First-principles data

At the r2SCAN+U level, V₅(PO₄)₂(P₂O₇)₂ in P2₁/c shows a nearest neighbours (P–O) of 1.50 Å and a nearest neighbours (V–O) of 1.90 Å.

According to r2SCAN+rVV10, Ca₂LaSb₂ in P-3m1 has a volume of 34.0 Å³/atom.

At the r²SCAN level, Zr2V3Ge4 in Pnma shows an electrons per atom (filled shells, Zr 4d) of 3.2, a band centre from the Fermi level (filled shells, Zr 4d) of -2.66 eV, an electrons per atom (filled shells, V 3d) of 4.0, a band centre from the Fermi level (filled shells, V 3d) of -1.92 eV, an electrons per atom (filled shells, Ge 4s) of 1.3 and a band centre from the Fermi level (filled shells, Ge 4s) of -9.63 eV.

According to r²SCAN, Fr3KCd2F9 in P-3m1 has a magnetisation of 0.039 T and a spin polarisation at Fermi level of -100 %.